First-principles data

formula & theory & remark & result \\
\hline
single Co adatom on Al(111) with 0.25 ML Bi substituted into the top layer & transition-state theory on PBEsol & not checked against measurements; the adatom is metastable, as it's lower once it enters or rearranges the surface; the adatom is partly embedded, or the surface buckles under it; the added element's arrangement is assumed; the prefactor is assumed, and may be tenfold off; only a scale, as the barrier is under 3 kT & rate constant kex(250 °C) per path for exchange with a surface atom 5.5e+11 s⁻¹; rate constant kex(400 °C) per path for exchange with a surface atom 1.4e+12 s⁻¹ \\
single Si atom adsorbed on Ag(100) & transition-state theory on RPBE with r²SCAN+rVV10's prefactor & the same calculation in r2SCAN+rVV10 missed its lab check on barriers; the prefactor is assumed, and may be tenfold off & rate constant kex(25 °C) per path for exchange with a surface atom 2.1e+08 s⁻¹; rate constant kex(100 °C) per path for exchange with a surface atom 1.6e+09 s⁻¹; rate constant kex(250 °C) per path for exchange with a surface atom 1.6e+10 s⁻¹; rate constant kex(400 °C) per path for exchange with a surface atom 6e+10 s⁻¹ \\
single Hf atom adsorbed on Ir(100) & transition-state theory on r²SCAN+rVV10 & this method missed its lab check on barriers; the prefactor is assumed, and may be tenfold off & rate constant kex(25 °C) per path for exchange with a surface atom 8.5e-17 s⁻¹; rate constant kex(100 °C) per path for exchange with a surface atom 4.3e-11 s⁻¹; rate constant kex(250 °C) per path for exchange with a surface atom 0.00014 s⁻¹; rate constant kex(400 °C) per path for exchange with a surface atom 0.55 s⁻¹ \\
isolated Au adatom on Cu(110) under 1.5% biaxial compressive strain & transition-state theory on PBEsol with r²SCAN+rVV10's prefactor & not checked against measurements; the prefactor is assumed, and may be tenfold off & rate constant kex(25 °C) per path for exchange with a surface atom 5.8e+06 s⁻¹; rate constant kex(100 °C) per path for exchange with a surface atom 7.1e+07 s⁻¹; rate constant kex(250 °C) per path for exchange with a surface atom 1.2e+09 s⁻¹; rate constant kex(400 °C) per path for exchange with a surface atom 6.1e+09 s⁻¹ \\
single Co adatom on one layer of pseudomorphic Cu on Pt(111) & transition-state theory on r²SCAN+rVV10 & not checked against measurements; it's partly embedded in the top layer; the added element's arrangement is assumed; the prefactor is assumed, and may be tenfold off & rate constant kex(25 °C) per path for exchange with a surface atom 2.6e+10 s⁻¹; rate constant kex(100 °C) per path for exchange with a surface atom 7.3e+10 s⁻¹ \\
single Pt atom adsorbed on Ta(100) & transition-state theory on PBEsol with r²SCAN+rVV10's prefactor & the same calculation in r2SCAN+rVV10 missed its lab check on barriers; the prefactor is assumed, and may be tenfold off & rate constant kex(25 °C) per path for exchange with a surface atom 1.3e-20 s⁻¹; rate constant kex(100 °C) per path for exchange with a surface atom 3.9e-14 s⁻¹; rate constant kex(250 °C) per path for exchange with a surface atom 9.2e-07 s⁻¹; rate constant kex(400 °C) per path for exchange with a surface atom 0.011 s⁻¹ \\
single Ir atom adsorbed on Mo(100) & transition-state theory on RPBE with PBEsol's prefactor & the same calculation in r2SCAN+rVV10 missed its lab check on barriers; the search for paths was incomplete; a lower site may have been missed; a saddle lies slightly off the traced path; the program warned about an electronic state; the prefactor is assumed, and may be tenfold off & rate constant kex(25 °C) per path for exchange with a surface atom 8e-06 s⁻¹; rate constant kex(100 °C) per path for exchange with a surface atom 0.025 s⁻¹; rate constant kex(250 °C) per path for exchange with a surface atom 240 s⁻¹; rate constant kex(400 °C) per path for exchange with a surface atom 39000 s⁻¹ \\
a single Pb adatom on Au(100) & transition-state theory on r²SCAN+rVV10 & this method missed its lab check on barriers; the prefactor is assumed, and may be tenfold off & rate constant kex(25 °C) per path for exchange with a surface atom 430000 s⁻¹; rate constant kex(100 °C) per path for exchange with a surface atom 8.7e+06 s⁻¹; rate constant kex(250 °C) per path for exchange with a surface atom 2.7e+08 s⁻¹; rate constant kex(400 °C) per path for exchange with a surface atom 1.8e+09 s⁻¹ \\
single Ti atom adsorbed on Rh(100) & transition-state theory on RPBE with r²SCAN+rVV10's prefactor & the same calculation in r2SCAN+rVV10 missed its lab check on barriers; the prefactor is assumed, and may be tenfold off & rate constant kex(25 °C) per path for exchange with a surface atom 9.4e-07 s⁻¹; rate constant kex(100 °C) per path for exchange with a surface atom 0.0047 s⁻¹; rate constant kex(250 °C) per path for exchange with a surface atom 77 s⁻¹; rate constant kex(400 °C) per path for exchange with a surface atom 17000 s⁻¹ \\
single W atom adsorbed on Hf(0001) & transition-state theory on PBEsol & the same calculation in r2SCAN+rVV10 missed its lab check on barriers; the search for paths was incomplete; functionals disagree on its spin; the prefactor is assumed, and may be tenfold off & rate constant kex(25 °C) per path for exchange with a surface atom 0.026 s⁻¹; rate constant kex(100 °C) per path for exchange with a surface atom 16 s⁻¹; rate constant kex(250 °C) per path for exchange with a surface atom 24000 s⁻¹; rate constant kex(400 °C) per path for exchange with a surface atom 1.4e+06 s⁻¹ \\
single Hf atom adsorbed on W(100) & transition-state theory on RPBE with r²SCAN+rVV10's prefactor & the same calculation in r2SCAN+rVV10 missed its lab check on barriers; the prefactor is assumed, and may be tenfold off & rate constant kex(25 °C) per path for exchange with a surface atom 3.1e-20 s⁻¹; rate constant kex(100 °C) per path for exchange with a surface atom 7.9e-14 s⁻¹; rate constant kex(250 °C) per path for exchange with a surface atom 1.6e-06 s⁻¹; rate constant kex(400 °C) per path for exchange with a surface atom 0.017 s⁻¹ \\